Simulation summary

clean Ru(0001), band of the antisymmetric C-H stretch of CH3 bonded to C (2 modes per cell) at the reacting site before the step Et* + H* → C2H6 (earlier: C2H6 dissociates at a bond to H), cell area 1.0 nm²
functional: rev-vdW-DF2
mean length of the stretching bonds: 1.102 Å

PtAl2 intermetallic (#225), interstitial carbon atom, minimum-energy C site, neighbors: 1 Pt and 4 Al, Pt dislodged from host lattice sites, CH4 precursor giving off H2
functional: r²SCAN+rVV10 on rescaled r²SCAN geometries
remark: not checked against measurements; a lower, broken-up form of the interstitial isn't counted
solution energy (without zero-point energy): 4.00 eV
solution energy (with zero-point energy from r2SCAN): 3.44 eV

isolated Ir adatom on graphene
functional: r²SCAN+rVV10
distance to the nearest C atom (at the easiest hop's saddle): 2.02 Å
height above the clean surface's outermost atom (at the easiest hop's saddle): 2.01 Å
Bader charge (at the easiest hop's saddle): 0.12 e
magnitude of its Hirshfeld spin moment (at the easiest hop's saddle): 0.85 μB

o-phase Hf0.5Zr0.5O2(100) on an amorphous SiO2 layer, Si atom (bonded to 3 O at 1.61 to 1.64 Å and 1 Si at 2.42 Å; 1.4 Å from the defect's centre; 4.1 Å into the amorphous SiO2 from the interface) at an O vacancy (charge 0; 3.3 Å into the amorphous SiO2 from the interface) in a stack
functional: HSE06 ΔSCF
remark: atoms' shifts narrowly missed their lab check; one small model of the interface; the alloy is an ordered stand-in; the frozen core made Si's shifts 12% too large in test molecules
core-level Si 2p binding-energy shift (relative to the mean line inside the amorphous SiO2 without the defect): -0.84 eV

uncovered monoclinic HfO2(-111), reaction MoCl5 → MoCl4* + Cl* (dissociative adsorption), 1.31 nm² surface cell
functional: rev-vdW-DF2//r²SCAN+rVV10
remark: not checked against measurements
adsorption energy before reaction (negative if bound): -3.02 eV
reaction energy (from the separated reactants to the product): -3.16 eV

ZrN (Fm-3m), Si migration by the interstitial mechanism
functional: HSE06 on r²SCAN geometries
remark: not checked against measurements; a lower path may be missing; a hybrid on so coarse a k-mesh is unreliable in a metal
migration barrier (in all three dimensions): 3.15 eV

zinc blende SeZn (#216), tin-for-selenium substitution
functional: r²SCAN with HSE06 band edges
remark: a further charge may be stable; a charge may not be stable
lowest stable charge: -2 e

reaction AlF* → Al* + F* on Al-terminated γ-TiAl(110)
functional: optB88-vdW//rev-vdW-DF2
remark: this method puts whole depositions too far uphill
reaction energy (each species adsorbed separately): 0.81 eV